| crystal | space group | system | theory | remark | result |
|---|---|---|---|---|---|
| hexagonal Pd<sub>5</sub>Ir | P-6m2, #187 | (11-20) slab, 8.2 Å film | r²SCAN+SOC | - | DOS within ~0.2 eV of E<sub>F</sub> 1.786 states/eV per atom |
| orthorhombic Tl<sub>3</sub>ClBr<sub>2</sub> | Immm, #71 | (001) slab, 13.7 Å film | DFT-PBEsol | - | CBM depth below vacuum 2.98 eV |
| tetragonal TaNaN<sub>2</sub> | I-42d, #122 | - | GW (G0W0@r²SCAN) | - | computed minimum direct band gap 3.920 eV |
| CoNi2 | C2/c | (110) surface, 10.6 Å film | r²SCAN+rVV10 | - | computed E<sub>gap</sub> 0.00 eV |
| rhombohedral HgCaBr<sub>2</sub> | R-3m, #166 | (11-20) slab, 18.7 Å film | DFT (LDA) | doubtful: the cells may differ in a second way, such as a distortion that only some of them made, so their differences needn't come from the stated change | CBM depth below vacuum 3.02 eV |
| orthorhombic GaMnMg<sub>2</sub>N<sub>4</sub> | Pmn2<sub>1</sub>, #31 | (110) slab, 8.5 Å film | DFT-r2SCAN | - | net magnetization 0.25 μB/atom |
| Sr3Cu4Al2 | C2/m | (110) surface, 8.0 Å film | optB88-vdW | - | vacuum work function 2.28 eV |
| hexagonal PtPdGe | P6<sub>3</sub>mc, #186 | - | DFT-r2SCAN | - | atomic volume 16.0 Å3/atom |
| orthorhombic PdCs<sub>2</sub>H<sub>2</sub> | Pnnm, #58 | (001) slab, 16.3 Å film | DFT-HSE06 | - | valence band maximum below the vacuum level 3.24 eV |
| tetragonal Pb<sub>2</sub>AcNaS<sub>4</sub> | I-4m2, #119 | - | SevenNet-l3i5 (machine-learned potential) | - | bulk elastic modulus 48 GPa |
| tetragonal Zn<sub>4</sub>YSr<sub>3</sub> | P4/mmm, #123 | (110) slab, 13.2 Å film | DFT-PBEsol | - | DOS within ~0.2 eV of E<sub>F</sub> 0.843 states/eV per atom |
| cubic TaSr<sub>6</sub>O<sub>8</sub> | Fm-3m, #225 | point defect Pb<sub>Sr</sub>, 1 in 12 | DFT-PBEsol | - | substitutional energy 2.52 eV |
| tetragonal InCo<sub>8</sub> | I4/mmm, #139 | (001) slab, 3.6 Å film | DFT-r2SCAN | - | computed E<sub>gap</sub> 0.00 eV |
| tetragonal AlCaSi | I4<sub>1</sub>md, #109 | point defect Ga<sub>Si</sub>, 1 in 10 | MS0 | - | DOS within ~0.4 eV of E<sub>F</sub> 0.350 states/eV per atom |
| tetragonal GaZnRh<sub>4</sub>Sc<sub>2</sub> | P4/mmm, #123 | point defect Sc<sub>Ga</sub>[0], 32-atom cell, from the pure elements | DFT-PBEsol | - | E<sub>f</sub> 0.02 eV |
| wolframite-type MgWO4 | P2/c | Mn substituting for Mg, 1 in 4 | DFT-PBEsol | doubtful: differences from other cells or methods may come from unequal k-meshes, smearings or other settings | maximum local spin moment 4.045 μB |